{"compound": "ordered RuGe₀.₅Si₀.₅", "space_group": "P2₁, monoclinic", "method": "PET-OMat-S (machine-learned potential)", "minimum optical phonon frequency ω_min at the Γ point (imaginary modes negative) [cm⁻¹]": 123.2}
{"compound": "MoN₃Sc", "space_group": "P4mm, tetragonal", "method": "PET-OMat-S (machine-learned potential)", "minimum optical phonon frequency ω_min at the Γ point (imaginary modes negative) [cm⁻¹]": -100.6}
{"compound": "A15 SiV₃", "system": "external pressure of 8 GPa", "method": "PET-OMat-S (machine-learned potential)", "minimum optical phonon frequency ω_min at the Γ point (imaginary modes negative) [cm⁻¹]": 179.8}
{"compound": "ordered Rb₀.₅Li₀.₅Ge", "space_group": "Imm2, orthorhombic", "method": "PET-MAD-S 1.6 (machine-learned potential)", "minimum optical phonon frequency ω_min at the Γ point (imaginary modes negative) [cm⁻¹]": 46.96}
{"compound": "Cs2PbGeI6", "space_group": "Fm-3m", "method": "r2SCAN", "minimum optical phonon frequency ω_min at the Γ point (imaginary modes negative) [cm⁻¹]": -28.84}
{"compound": "ordered Mg₀.₅Zn₀.₅O", "space_group": "P3m1, trigonal", "system": "uniaxial strain ε = -3% along [0001]", "method": "PBE", "minimum optical phonon frequency ω_min at the Γ point (imaginary modes negative) [cm⁻¹]": 134.7, "mean electronic dielectric constant ε∞": 3.776}
{"compound": "O₆Sr₂TiZr", "space_group": "Fm3̄m, cubic", "method": "PBEsol", "minimum optical phonon frequency ω_min at the Γ point (imaginary modes negative) [cm⁻¹]": -145.7}
{"compound": "O₅SnW", "space_group": "Pmc2₁, orthorhombic", "system": "+2% [001] uniaxial strain, lateral dimensions fixed", "method": "PBEsol", "minimum optical phonon frequency ω_min at the Γ point (imaginary modes negative) [cm⁻¹]": 37.09, "mean electronic dielectric constant ε∞": 3.809, "directionally averaged long-wavelength refractive index": 1.952}
{"compound": "ordered Sn₀.₅Si₀.₅Se₂", "space_group": "F4̄3m, cubic", "method": "revPBE", "minimum optical phonon frequency ω_min at the Γ point (imaginary modes negative) [cm⁻¹]": -74.14}
{"compound": "C₂NbSi", "space_group": "P4̄m2, tetragonal", "method": "SevenNet-l3i5 (machine-learned potential)", "minimum optical phonon frequency ω_min at the Γ point (imaginary modes negative) [cm⁻¹]": 206.3}
{"compound": "CdHg₂Te₃", "space_group": "C2, monoclinic", "system": "uniaxial strain ε = +3% along [100]", "method": "PBE", "minimum optical phonon frequency ω_min at the Γ point (imaginary modes negative) [cm⁻¹]": 17.83}
{"compound": "Ag₂GeMnSe₄", "space_group": "I4̄2m, tetragonal", "method": "PET-OMat-S (machine-learned potential)", "remark": "not the ground state", "minimum optical phonon frequency ω_min at the Γ point (imaginary modes negative) [cm⁻¹]": -52.55}